DFT results

According to r2SCAN (VASP), In substituting for B at the (111) coherent twin boundary in boron monoarsenide (BAs) (space group F-43m, No. 216) (rotation twin, q = 0, ΔE = E(defect at twin) − E(defect in bulk)) (remark: not checked against measurements) has a relative defect energy ΔE at a hexagonal (h) site 1.1 Å from the fault mid-plane towards the anion-polar face of -0.156 eV, a site energy ΔE in a cubic stacking environment, 1.7 Å from the centre of the planar defect towards the cation-terminated face of -0.121 eV, a relative defect energy ΔE at a cubic (k) site 3.8 Å from the fault mid-plane towards the anion-polar face of 0.036 eV, a site energy ΔE in a cubic stacking environment, 4.5 Å from the centre of the planar defect towards the cation-terminated face of 0.007 eV and a relative defect energy ΔE at a cubic (k) site 6.6 Å from the fault mid-plane towards the anion-polar face of 0.001 eV.
According to r2SCAN with HSE06 band edges, a chromium interstitial defect in wurtzite zinc monoxide (space group P6₃mc, No. 186) (remark: a lower state may be missing; a further charge may be stable) has a most positive stable charge of 3 e and a q_min (lowest stable charge state) of 2 e.
At the LAK on r2SCAN geometries level, a Ga atom (bonded to 5 O; 2.96 Å from the defect) at interstitial H (charge -1; as a hydroxyl; nearest metals Zn at 2.3 Å, Zn at 2.5 Å, In at 2.5 Å, In at 2.8 Å and Ga at 3.0 Å) in non-crystalline In–Ga–Zn oxide with [In]:[Ga]:[Zn] = 3:1:1 (remark: such values missed their lab check; a learned potential made the glass; metals trap two of the electrons, and in HSE06 such forms are almost never as stable as charge +1; includes a lasting rearrangement of the glass) shows a ⁷¹Ga quadrupole coupling constant (C_Q) of -16.0 MHz.
According to r2SCAN ΔSCF on r2SCAN+rVV10 geometries, a surface Cu atom (bonded to 9 Cu, and to Ti of the adsorbate; 0.2 Å below the adsorbate-free surface's top heavy atom) beside intact adsorbed TiBr4 on uncovered (111) face of copper (surface concentration Γ = 1.14 nm⁻²) (remark: its lab check passed, but had no case like this) has a Cu 2p3/2 core-level binding energy (CLBE, Fermi-level reference, aligned to one measured peak) of 933.23 eV, a Cu 2p3/2 core-level shift with respect to the substrate line of 0.43 eV, a Cu 2p3/2 BE shift from the substrate line (initial-state part only) of 0.72 eV and a Cu 2p3/2 final-state shift vs. the substrate line of -0.29 eV.
According to ωB97M-V//ωB97X-D3(BJ), gaseous GaCl3(NH3) (name: amminetrichlorogallium) has a weight of Ga-centered 4s orbitals in the fragmented anion's excess-electron orbital of 36 %, a weight of Cl-centered 3p orbitals in the fragmented anion's excess-electron orbital of 34 %, a weight of Ga-centered 4p orbitals in the fragmented anion's excess-electron orbital of 22 %, a contribution from outside the free atoms' occupied shells to the added electron's orbital in the fragmented anion of 6 % and an excess-electron orbital RMS radius, dissociated anion of 2.0 angstrom.
At the PBE0-D3(BJ)/SMD//B3LYP-D4 level, the aqueous cleavage of the Hf-N bond of Hf(OH)3-NH2 (a cluster model of the oxidised surface of a nitride of Hf) by OH⁻ (3 further explicit waters, etchant at 1 mol/L, hydrolysis) (remark: this method missed its lab check; includes the metal's uptake of water; the metal may hold too few waters) shows a free energy of the pre-reaction complex with respect to the isolated reactants at 25 °C of -134.5 kJ mol⁻¹, a ΔG‡ (Hf–N cleavage, 25 °C, vs. separated reactants) of -90.5 kJ mol⁻¹ and a ΔG of the product complex vs. separated reactants (25 °C) of -120.2 kJ mol⁻¹.
At the detailed balance with unit sticking on r2SCAN+rVV10//rev-vdW-DF2 level, O2 adsorbed on Al-terminated RuAl(100) (remark: the same calculation in rev-vdW-DF2 missed its lab check on binding energies) shows a log10 of the rate constant for desorption in s⁻¹ at 200 °C of -17.4, a log10 of the rate constant for desorption in s⁻¹ at 300 °C of -11.6 and a log10 of the rate constant for desorption in s⁻¹ at 400 °C of -7.6.
At the optB88-vdW//r2SCAN+rVV10 level, the reaction [C6H5N]H* + Ru(EtCp)2 → [C6H5N]Ru(EtCp)* + EtCpH (Ru(EtCp)2 = bis(ethylcyclopentadienyl)ruthenium) at a full inhibitor layer of aniline (bound by aniline + OH* → C6H6N* + H2O; 2.7 per nm²) on amorphous TiO₂ with 4.1 OH/nm² (1.46 nm² supercell) (remark: not checked against measurements; one patch of a glass that a learned potential made; the separated products may be too high) shows a reaction energy to the fully separated products, referenced to the separated reactants of 1.02 eV.
According to ωB97M-V//r2SCAN+rVV10, the reaction Zr* + 4 F* + 4 C2H6(g) → Zr vacancy + Zr(C2H5)4(g) + 4 HF(g) at a top Zr atom (originally bonded to already come out onto the surface, 6.4 Å from its site, and has 6 F) on fluorinated (-111) facet of m-ZrO₂ carrying 18.0 F per square nanometre (rebuilt surface structure, A_cell = 1.33 nm²) (remark: r2SCAN+rVV10 missed its lab check on which materials etch; the surface has many rebuilt forms, and lower ones may exist; the surface is metastable, as it has a lower form) has an overall reaction energy per removed atom of 12.72 eV.
At the CCSD(T)//ωB97X-D3(BJ) level, the gas-phase electron-impact dissociative ionization WOBr + e⁻ → Br⁺ + WO + 2e⁻ (remark: not checked against measurements; some of this molecule's thresholds have a large triples correction; a ground state's spin is unsure) shows a thermodynamic energy threshold E_thr at 0 K of 15.40 eV.
According to hybrid DFT (HSE06), a Si dangling bond (backed by three Si, a centre of the Pb family) near the interface of Si2N2O on Si(001) (0.8 Å into the Si from interface 1, total charge 0, reaction: Si-H → bare Si + H in a nearby bond) (remark: one path at one site in one model; this method missed its lab check) has an activation barrier in the forward direction of 2.70 eV, a reverse energy barrier of 0.88 eV and an energy change of the reaction (products minus reactants) of 1.81 eV.
According to B2GP-PLYP-D3(BJ)//ωB97X-D3(BJ), the gas-phase dissociation RuEt → Ru + C2H5 (remark: not checked against measurements; a species has a lower, rearranged form; an atom's spin-orbit lowering may be too small) has a BDE(0 K) of 2.09 eV.
According to DFT (PBEsol), the band of the O-H stretch of hydrogen-bonded OH bonded to two Al (2 modes per cell) at the reacting site before the step O-H* + HfI4 → O-HfI3* + HI on hydroxylated α-Al2O3(0001), with 15.3 bridging OH per nm² (1.4 nm² cell) (remark: such values missed their lab check in r2SCAN+rVV10) has a mean harmonic wavenumber weighted by IR intensity of 3400 1/cm.
According to PBEsol on HSE06 geometries, Si on N's site in beta-Si3N4 (space group P63/m) (charge +2, spin 1/2, on the N site with 3 Si at a mean 1.73 Å, about C1 symmetry, nucleus: N with 3 Si at 1.70 to 1.76 Å, 2.76 Å from the atom with the most spin) has a ¹⁴N Fermi contact hyperfine constant of 13.0 MHz, a dipolar hyperfine coupling T of ¹⁴N (A∥ = A_iso + 2T) of 5.54 MHz, a ¹⁴N nuclear quadrupole coupling constant of -1.60 MHz and a net unpaired spin inside the atomic Voronoi polyhedron of 0.104 electrons.
According to ωB97M-V//ωB97X-D3(BJ), GeFBr₂⁺ → F⁺ + GeBr₂ in the gas phase (remark: not checked against measurements) has a dissociation energy at 0 K of 12.10 eV.
According to HSE06 on r2SCAN geometries, the P42/mnm phase of SnO₂ containing 1.7×10²¹ niobium atoms per cm³ in place of 6.25% of its tin atoms (neutral dopants on a regular lattice, r2SCAN cell of the dopant-free crystal, SOC off) (remark: not checked against measurements; other states lie between the host-like edges) has a computed doped-supercell band gap (filled to empty bands, sampled k-points) of 0.055 eV.